Computed values

rock-salt magnesia, (H_i + Ti_Mg) complex, charge -1, spin 1, about C3v symmetry, nucleus: Mg with 1 H at 1.79 Å and 6 O at 2.12 to 2.24 Å, 2.84 Å from the atom with the most spin, mean of 3 alike by DD-PBE0 on HSE06 geometries -> magnesium-25 quadrupole coupling constant eQV_zz/h -5.80 MHz, net spin within the atom's Voronoi cell 0.010 electrons
sapphire (aluminium oxide), (Mg_Al + Mg_Al) complex, charge 0, spin 1, about Ci symmetry, nucleus: Mg with 6 O at 1.90 to 2.25 Å, part of the defect, 2.01 Å from the atom with the most spin, mean of 2 alike by PBEsol on HSE06 geometries -> magnesium-25 quadrupole coupling constant eQV_zz/h -5.73 MHz, net spin within the atom's Voronoi cell 0.003 electrons